DFT results

Within optB88-vdW, a sheet of WSeTe (two layers, turned 180°, Te over a hollow) is found to have an interlayer binding energy of the bilayer of 0.350 J/m^2. A sheet of ZrS2 (two layers, turned 180°, S over a deeper S) was studied in PBE+D3(BJ), where its interlayer binding energy of the bilayer equals 0.360 J/m^2. Within PBE, a freestanding sheet of WS2 is found to have an IP of 5.70 eV. Within PBEsol, ordered CaTe0.5Se0.5 (P4/mmm, no. 123) (m/n superlattice, m = 3, n = 3) is found to have a harmonic average of the effective mass of holes over crystal directions of 0.352 mₑ. HfGeSi2O8 (Pmm2, no. 25) (m/n superlattice, m = 2, n = 2) was studied in PBEsol, where its CBM effective mass equals 0.40 mₑ. Ba2AsPBr2 (Pc, no. 7) (m/n superlattice, m = 2, n = 2) was studied in LDA (remark: doubtful: it includes the strain energy of another functional's geometry), where its E_form equals -1.09 eV atom⁻¹. A freestanding sheet of HfSe2 (parallel-stacked bilayer with Se directly above non-interfacial Se) was studied in PBE0@PBE, where its electron affinity equals 4.40 eV. Within PBE, a freestanding sheet of WSSe (180°-twisted bilayer, S-on-W stacking) (remark: doubtful) is found to have an electron affinity of 3.19 eV.